Computed values

Task: estimate the scalar-relativistic PBE0 result for an isolated pair of neutral Rh atoms (lowest electronic state found, classical scattering by the repulsive part of the potential, by centre-of-mass energy) (remark: not checked against measurements).
Answer: transport cross section at 100 eV 4.56 Å², transport cross section at 300 eV 3.04 Å², transport cross section at 1000 eV 1.80 Å² and transport cross section at 3000 eV 0.992 Å²

Task: estimate the scalar-relativistic MP2 result for an isolated neutral C–Cr atom pair (collision treated classically, repulsive wall only, lowest state found, as a function of relative translational energy) (remark: not checked against measurements).
Answer: transport cross section at 100 eV 1.83 Å², transport cross section at 300 eV 1.07 Å², transport cross section at 1000 eV 0.482 Å² and transport cross section at 3000 eV 0.194 Å²

Task: estimate the scalar-relativistic ωB97M-V result for an isolated neutral La–Hg atom pair (collision treated classically, repulsive wall only, lowest state found, as a function of relative translational energy) (remark: not checked against measurements).
Answer: transport cross section at 100 eV 5.99 Å², transport cross section at 300 eV 3.92 Å², transport cross section at 1000 eV 2.31 Å² and transport cross section at 3000 eV 1.30 Å²

Q: What does scalar-relativistic ωB97M-V give for an isolated neutral Ru–La atom pair (collision treated classically, repulsive wall only, lowest state found, as a function of relative translational energy) (remark: not checked against measurements)?
A: The transport cross section at 100 eV is 4.94 Å², the transport cross section at 300 eV is 3.40 Å², the transport cross section at 1000 eV is 1.97 Å² and the transport cross section at 3000 eV is 1.08 Å².

Task: estimate the scalar-relativistic Hartree-Fock result for an isolated neutral Li–Xe atom pair (collision treated classically, repulsive wall only, lowest state found, as a function of relative translational energy) (remark: not checked against measurements).
Answer: transport cross section at 100 eV 2.56 Å², transport cross section at 300 eV 1.28 Å², transport cross section at 1000 eV 0.525 Å² and transport cross section at 3000 eV 0.206 Å²

Q: What does scalar-relativistic ωB97M-V give for an isolated neutral Pd–Ag atom pair (collision treated classically, repulsive wall only, lowest state found, as a function of relative translational energy) (remark: not checked against measurements)?
A: The transport cross section at 100 eV is 5.13 Å², the transport cross section at 300 eV is 3.28 Å², the transport cross section at 1000 eV is 1.86 Å² and the transport cross section at 3000 eV is 1.03 Å².

Task: estimate the scalar-relativistic LDA result for an isolated neutral K–Mo atom pair (collision treated classically, repulsive wall only, lowest state found, as a function of relative translational energy) (remark: not checked against measurements).
Answer: transport cross section at 100 eV 4.00 Å², transport cross section at 300 eV 2.44 Å², transport cross section at 1000 eV 1.28 Å² and transport cross section at 3000 eV 0.620 Å²

Q: What does scalar-relativistic ωB97M-V give for an isolated neutral Pd–Pb atom pair (collision treated classically, repulsive wall only, lowest state found, as a function of relative translational energy) (remark: not checked against measurements)?
A: The transport cross section at 100 eV is 5.77 Å², the transport cross section at 300 eV is 3.79 Å², the transport cross section at 1000 eV is 2.18 Å² and the transport cross section at 3000 eV is 1.22 Å².